## Nb₂CSn MAX phase
DFT-PBEsol results
density of electronic states g(E) within roughly 0.4 eV on either side of the Fermi level: 0.484 states/eV per atom

## ScTeCl, ultrathin sheet, +1% in-plane biaxial strain
DFT-HSE06 results
remark: doubtful
electron affinity (EA): 3.21 eV

## beta-tritin tetranitride
DFT-PBE results
bulk modulus B: 107 GPa
measured: Sn3N4 (γ, spinel, Fd-3m): bulk modulus 149 GPa (equation of state)

## RuRhAl (space group I4mm), neutral Rh vacancy, 27-atom cell
SCAN results
density of electronic states g(E) within roughly 0.4 eV on either side of the Fermi level: 1.119 states/eV per atom

## MgCu2-type ScAl₂
rSCAN results
density of electronic states g(E) within roughly 0.4 eV on either side of the Fermi level: 0.502 states/eV per atom

## PbSn(100) slab (space group Pmma, no. 51), t_film = 9.5 Å
PBE+SOC results
workfunction: 4.03 eV

## CsKPtCl3Br3 (space group R3m), (11-20) surface, 15.0 Å film
DFT-PBE results
E_surf: 0.07 J/m^2

## ordered Ge₀.₅Si₂.₅N₄ (space group R3̄m, no. 166), Sb_Si (4-fold site), 1-in-20 replacement
DFT-PBE results
a: 5.602 Å
c lattice constant: 13.87 Å
mean distance between the dopant and its 4 nearest neighbours: 2.055 Å
relative change in mean atomic volume: 2.829 %

## zirconium pentatelluride (ZrTe₅) (space group Cmcm, no. 63), W_Zr, 1-in-6 replacement
vdW-DF-cx results
remark: doubtful: it includes the strain energy of another functional's geometry
substitution energy: 4.15 eV

## BiSb₃Se₂Te₄ (space group Cm, no. 8)
PBEsol0 results
theoretical maximum gap around the Fermi energy: 0.702 eV
theoretical energy gap between occupied and unoccupied states: 0.702 eV

## β-cobalt metal, V_Co⁰, simulation box of 27 atoms
DFT-PBEsol results
remark: doubtful
total spin moment ms of the cell: 42.75 Bohr magnetons

## SnPb₃S₄ (space group Pm3̄m, no. 221)
DFT-HSE06 results
remark: doubtful: it includes the strain energy of another functional's geometry
mixing energy relative to PbS and SnS in the Fm3̄m structure: 2.367 meV atom⁻¹